the study of doping limits (r²SCAN+rVV10, against HSE06's band edges) run on chalcopyrite CuAlS2 [I-42d] finished: EF − EV at the p-type doping limit = -0.28 eV, n-type doping limit below the conduction band minimum = 1.47 eV
DFT-HSE06 run on Ru4SnGe2Si [P1] finished: calculated energy band gap = 0.48 eV
r²SCAN+rVV10 run on hexagonal Mg₂SnTe₃(0001) surface [P6₃/mmc] finished: E_surf = 0.35 J m⁻²
G0W0 with spin-orbit coupling run on tetragonal AsKZn [P4/nmm] finished: calculated energy band gap = 0.97 eV
HSE06, as a correction to r²SCAN run on monoclinic GeMgO₆Y₂(010) surface [P2₁/c], against: GaAs finished: ionization energy (HSE06) = 7.77 eV, electron affinity (EA) from the HSE06 hybrid functional = 1.00 eV
DFT-r2SCAN run on cubic BeNi₆Ta(331) surface [Fm3̄m] finished: E_surf = 2.62 J m⁻²
PBE0 run on cubic DyK₂O₆Re [Fm3̄m] finished: formation enthalpy = -2.27 eV/atom
DFT-HSE06 run on tetragonal InMgS₄Sc [P4₁22] finished: calculated energy band gap = 3.13 eV
DFT-r2SCAN run on Gd2S3-type O₃Y₂ finished: ρ = 5.86 g/cm3, energy above the lowest-energy combination of other phases = 101 meV/atom, cohesive energy Ec = 7.12 eV/atom [expt.: O3Y2 (Ia-3): density 5.01 g/cm³ (theoretical density), cohesive energy 7.257 eV per atom (heats of formation)]
DFT-r2SCAN run on hexagonal C₃Hf₄Pt [P6₃/mmc] finished: magnetic moment = 0.00 Bohr magnetons per atom
DFT-r2SCAN run on NaCl-type BaO(100) surface (remark: with the H2O split) finished: energy of adsorption of H₂O = -1.56 eV
r²SCAN+rVV10 run on tetragonal In₂RaTe₄ [I422] finished: formation enthalpy = -0.93 eV/atom
r²SCAN+U+rVV10 run on orthorhombic CuO₄Se(011) surface [Pnma] finished: E_surf = 0.55 J m⁻²
r²SCAN+rVV10 run on NiHfF7 [P21] (remark: the magnetic order is undecided) finished: magnetic moment = 0.33 Bohr magnetons per atom
DFT-HSE06 run on Na18MnV5Cl36 [P-1] (remark: the magnetic order is undecided) finished: largest atom-resolved magnetic moment = 3.74 μB, magnetization = 0.12 T, ferromagnetic stabilization energy relative to the lowest competing magnetic order = 1 meV per magnetic atom
DFT-r2SCAN run on Ba2PbZrO6 [R-3] finished: magnetic moment = 0.00 Bohr magnetons per atom
DFT-r2SCAN run on orthorhombic AlO₃Sc [Pna2₁] finished: formation enthalpy = -3.54 eV/atom
DFT-r2SCAN run on HfGe2O6 [P-31m] finished: volume = 10.3 Å³ per atom
r²SCAN+rVV10 run on Sr4As2O [I4/mmm] finished: formation enthalpy = -1.88 eV/atom
DFT-r2SCAN run on monoclinic BiNbO₄ [C2/c] finished: formation enthalpy = -2.29 eV/atom
DFT-PBEsol run on hexagonal SSc₂Si [P6₃/mmc] finished: ρ = 3.36 g/cm3, energy above the lowest-energy combination of other phases = 165 meV/atom, Fermi-level density of states = 0.51 per eV per atom
DFT-r2SCAN run on rhombohedral C₄Si₃Ti(112̄3) surface [R3m] (remark: may be polar) finished: E_surf = 2.76 J m⁻²
DFT-r2SCAN run on beta-B₄Gd₂O₉ finished: magnetic moment = 0.00 Bohr magnetons per atom
DFT-r2SCAN run on orthorhombic GaGe₅Pt₃(100) surface [Pmn2₁] finished: E_surf = 1.04 J m⁻²
DFT-HSE06 run on monoclinic B₃In₂O₉Y [C2/c] finished: formation enthalpy = -2.50 eV/atom
DFT-r2SCAN run on cubic HfO₈W₂ [P2₁3] finished: ρ = 5.80 g/cm3, energy above the lowest-energy combination of other phases = 40 meV/atom, cohesive energy Ec = 6.77 eV/atom
DFT-r2SCAN run on orthorhombic Se₆SiW₂ [Aem2] finished: magnetic moment = 0.00 Bohr magnetons per atom
DFT-r2SCAN run on Cs3W2Si2N8 [I-42d] (remark: the magnetic order is undecided) finished: magnetic moment = 0.00 Bohr magnetons per atom
DFT-r2SCAN run on orthorhombic AgK₂Sb [Cmcm] finished: magnetic moment = 0.00 Bohr magnetons per atom
DFT-r2SCAN run on trigonal Ag₂F₁₂NaY₃(101̄2) surface [P3] finished: E_surf = 0.67 J m⁻²
DFT-r2SCAN run on tetragonal NaRu₄Si₄Sr₂Y [P4/mmm] finished: incompressibility = 45 GPa
r²SCAN+U run on monoclinic K₂Ni₂O₇Si₂ [C2/m] finished: incompressibility = 68 GPa